DFT results

## TiCo2NiSi5 (P3m1, #156), +0.8% uniaxial strain along [11-20]
MACE-MPA-0 (machine-learned potential) results
energy difference ΔE with respect to the unstrained lattice: 0.447 meV/atom
uniaxial stress (tension positive): 1.308 GPa

## Ba2In7Sn (P-4m2, #115), -0.5% uniaxial strain along [110]
DFT (PBEsol) results
energy difference ΔE with respect to the unstrained lattice: 0.119 meV/atom
uniaxial stress (tension positive): -0.247 GPa

## Cu2FeAlO4 (P-3m1, #164), +3% biaxial strain in the (10-10) plane
PET-OMat-S (machine-learned potential) results
energy difference ΔE with respect to the unstrained lattice: 21.73 meV/atom
direction-averaged in-plane stress σip (positive for tension): 10.49 GPa

## K2UO4 (I4/mmm, #139), +3% biaxial strain in the (100) plane, other dimensions held
DFT (r2SCAN) results
energy difference ΔE with respect to the unstrained lattice: 14.27 meV/atom
direction-averaged in-plane stress σip (positive for tension): 3.844 GPa